| crystal | case | method | remark | defect effective U parameter centered on charge state -1 [eV] |
|---|---|---|---|---|
| interstitial C near SiO2 on the (0001) and (000-1) faces of 4H-SiC | depth 6.1 Å into 4H-SiC measured from interface 2, the (000-1) C face of 4H-SiC facing SiO2, 1 C and 2 Si bonding partners at charge +2, 4 Si at charge -2 | HISS | one site in one model; a lower state of another sort isn't counted; the defect moves or rebonds away from this site; its depth differs with its charge; the same calculation in HSE06 missed its lab check | 0.09 |